Calculated properties

DFT (r2SCAN) gives substitutional Cu on the Ni site at the coincidence-site-lattice interface between Si-terminated NiSi2(111) and Ti-terminated TiN(111) (solute at its lowest-energy site, one per 0.88 nm², with TiN strained -2.8% and -2.8% to fit a 7:12 surface-cell match at 10.9° rotation) (remark: an idealized interface, with no sites tried inside the TiN) a shortest Cu-Si distance from the solute of 2.34 Å, a shortest Cu-Ti distance from the solute of 2.92 Å, a Bader charge of the Cu solute of -0.42 e, a Hirshfeld magnetic moment of the Cu solute of 0.00 μB and a Voronoi volume of the Cu solute of 13.9 Å³.